{"compound": "trigonal CsYS₂O₈", "space_group": "P3̄m1", "system": "on the lattice of CsScS2O8", "method": "RS-DDH", "calculated band gap Eg [eV]": 9.25}
{"compound": "triclinic H₃F₂", "space_group": "P1", "method": "HSE06+D3(BJ)", "calculated band gap Eg [eV]": 10.26}
{"compound": "CaGaSi", "space_group": "Imma", "method": "DFT (r2SCAN)", "volume [Å³ per atom]": 19.1}
{"compound": "tetragonal Rh₃Zn₂In", "space_group": "P4/mmm", "method": "DFT (PBEsol)", "DOS near EF (about ±0.2 eV) [states/eV per atom]": 0.407, "Hill shear modulus [GPa]": 83.69, "VRH Young's modulus [GPa]": 219.2, "elastic stiffness c11 [GPa]": 263.2, "elastic stiffness c12 [GPa]": 152.8, "elastic stiffness c13 [GPa]": 154.6}